- reaction PhEt* + O* → cyclo[C(CHCH3)CHCHCHCHCH]* + OH* on Mo(111), PhEt: ethylbenzene: harmonic transition-state theory on r2SCAN+rVV10//rev-vdW-DF2 (remark: the same calculation in rev-vdW-DF2 missed its lab check on barriers) log10 of the forward rate constant in s⁻¹ (200 °C, per site at unit coverages) 6.2, log10 of the forward rate constant in s⁻¹ (300 °C, per site at unit coverages) 7.4, log10 of the forward rate constant in s⁻¹ (400 °C, per site at unit coverages) 8.2, log10 of the backward rate constant in s⁻¹ (300 °C, per site at unit coverages) 8.6
- reaction CH$_{3}$CH* + O* → CH$_{3}$C* + OH* on the Ru(10-11) surface: harmonic transition-state theory on rev-vdW-DF2 (remark: this method missed its lab check on barriers) log10 of the forward rate constant in s⁻¹ (200 °C, per site at unit coverages) 4.4, log10 of the forward rate constant in s⁻¹ (300 °C, per site at unit coverages) 6.0, log10 of the forward rate constant in s⁻¹ (400 °C, per site at unit coverages) 7.2, log10 of the backward rate constant in s⁻¹ (300 °C, per site at unit coverages) 2.8